## 4H-SiC (P6<sub>3</sub>mc, hexagonal), antisite Si on the C sublattice adjacent to vanadium replacing Si, 4H, q = +2, Cs symmetry
PBEsol at r2SCAN's lattice results
length of the shortest Si–C bond at the defect center: 1.772 angstrom